First-principles data

formula  system  method  remark  result
oxygen interstitial near the heterointerface of an amorphous ZrO2 film on amorphous Al2O3  5.3 Å from interface 1 in a-ZrO2, bonded to 3 Zr for q = +2 and to 3 Zr for q = -2  r²SCAN  one site in one model; a metastable level in HSE06; the glass itself may hold the carrier; not converged with the cell's size; its depth differs with its charge; the same calculation in HSE06 missed its lab check  (-1/-2) charge transition level above the a-ZrO2 VBM 0.88 eV
Mg cluster with 6 atoms on Mo(110)  prior to any reaction with the substrate  RPBE  the same calculation in r2SCAN+rVV10 missed its lab check; a larger cell may hold a lower, longer shape  heaped or upright form energy, taken relative to the flat-lying form 1.20 eV